DFT results

At the vdW-DF2 level, (2,4-dimethylpentadienyl)(ethylcyclopentadienyl)ruthenium adsorbed on bare Mo(110) (molecularly adsorbed at 0.89 per nm²) (remark: partly dissociated, with a bond stretched by over 18%) shows a shortest Ru(adsorbate)-Mo(surface) bond length of 2.77 angstrom.
At the r2SCAN+rVV10 level, RuCp2 adsorbed on bare β-Mo2N(001) (molecularly adsorbed at 0.69 per nm²) (remark: partly dissociated, with a bond stretched by over 18%; the surface is metastable, as it has a lower form; a bond of the surface opens) shows a shortest Ru(adsorbate)-Mo(surface) bond length of 2.50 angstrom, a shortest C(adsorbate)-Mo(surface) bond length of 2.27 angstrom, a shortest H(adsorbate)-Mo(surface) bond length of 2.05 angstrom, a shortest Ru(adsorbate)-N(surface) bond length of 2.05 angstrom, a largest change in d(Ru–C) from the free to the adsorbed molecule of 1.779 angstrom and a largest change in d(C–H) from the free to the adsorbed molecule of 0.064 angstrom.